First-principles data

With hybrid DFT (HSE06), we obtain for Os8Al4Ge3Si6 (space group Cc) a calculated E_g of 1.3 eV.
Calculations on GeSi2 (space group I-4m2) with DD-RSH-CAM with spin-orbit coupling yield a calculated E_g of 0.9 eV.
With DFT (r2SCAN), we obtain for Ca2 K1 P6 Pt4 Sr2 Zn2 (space group P-3m1, no. 164) a calculated E_g of 0.0 eV.
With DFT (r2SCAN), we obtain for PtSnO4 (space group Cmmm) a calculated E_g of 0.2 eV.
Calculations on Hf5 Lu2 N8 (space group I4/mmm, no. 139) with DFT (r2SCAN) yield a calculated E_g of 0.0 eV.
With hybrid DFT (HSE06), we obtain for Ti2Co2SnTe (space group I-42d) a calculated E_g of 1.4 eV.
With r2SCANh, we obtain for Al1 Cu1 La2 O6 (space group R-3, no. 148) a calculated E_g of 2.1 eV.
With hybrid DFT (HSE06), we obtain for B1 O6 Sc3 (space group Cmc2_1, no. 36) a calculated E_g of 5.6 eV.
With DFT (r2SCAN), we obtain for Fe3 Mn2 Ni3 (space group P4/mmm, no. 123) a calculated E_g of 0.0 eV.
With hybrid DFT (HSE06), we obtain for Au5 Na3 S4 (space group Ccce, no. 68) a calculated E_g of 3.0 eV.
Calculations on Hf1 O3 V1 (space group R3c, no. 161) with hybrid DFT (HSE06) yield a calculated E_g of 3.3 eV.
With r2SCAN+rVV10, we obtain for Bi2 K1 Mg2 (space group I4/mmm, no. 139) a calculated E_g of 0.0 eV.
With r2SCANh, we obtain for Nb1 Nd1 O6 Ti1 (space group Pna2_1, no. 33) (remark: 4f levels left out) a calculated E_g of 4.4 eV.
With hybrid DFT (HSE06), we obtain for TiGe2O6 (space group P42/mnm) a calculated E_g of 3.3 eV.
Calculations on Pb4 Pd1 S4 (space group R3m, no. 160) with hybrid DFT (HSE06) yield a calculated E_g of 0.0 eV.
With DD-r2SCANH with spin-orbit coupling, we obtain for B6 K3 Nb2 O18 Ta1 (space group Pmn2_1, no. 31) a calculated E_g of 6.7 eV.